Calculations on monoclinic NbV2Ga3 in C2/m with r²SCAN yield a min. optical phonon freq. at Γ (imag. as negative) of 147.4 cm⁻¹.
With CHGNet 0.3.0+D3(BJ) (machine-learned potential), we obtain for trigonal W3MoS5Se3 in P3m1 ([11-20] axis strained by +1.6%, remaining dimensions unchanged) a min. optical phonon freq. at Γ (imag. as negative) of 11.83 cm⁻¹.
Calculations on tetragonal Sc2MnFeAu8 in I4/mmm with GGA-PBEsol yield a min. optical phonon freq. at Γ (imag. as negative) of 39.29 cm⁻¹.
With HSE, we obtain for cubic Laves phase NbCr2 a min. optical phonon freq. at Γ (imag. as negative) of 195.5 cm⁻¹.
Calculations on trigonal CdO in P3m1 with GGA-PBEsol yield a min. optical phonon freq. at Γ (imag. as negative) of 27.33 cm⁻¹.
With GGA-PBEsol, we obtain for tetragonal Ca4BiS2I in I4/mmm a min. optical phonon freq. at Γ (imag. as negative) of 18.68 cm⁻¹.
With HSE, we obtain for tetragonal NbNi2Cu in P4/mmm a min. optical phonon freq. at Γ (imag. as negative) of -85.08 cm⁻¹.
With GGA-PBEsol, we obtain for tetragonal BaHN in I4mm a min. optical phonon freq. at Γ (imag. as negative) of 158.9 cm⁻¹, a one-third of the trace of the high-frequency dielectric tensor of 5.132, an isotropically averaged refractive index n(λ → ∞) of 2.265 and a birefringence (n_e − n_o) of -0.111.
Calculations on cubic TiTaNbIr in F-43m ((001) plane strained biaxially by -1%) with r²SCAN yield a min. optical phonon freq. at Γ (imag. as negative) of 155.5 cm⁻¹.
With rVV10, we obtain for trigonal BaAl2SnO6 in P-3m1 a min. optical phonon freq. at Γ (imag. as negative) of 73.57 cm⁻¹.
With r²SCAN, we obtain for tetragonal ScTiPd4Al2 in P4/mmm a min. optical phonon freq. at Γ (imag. as negative) of 81.27 cm⁻¹.
With PET-OMat-S (machine-learned potential), we obtain for orthorhombic AgAlTe2 in Pmn21 ((100) plane strained biaxially by +0.8%) a min. optical phonon freq. at Γ (imag. as negative) of 24.59 cm⁻¹.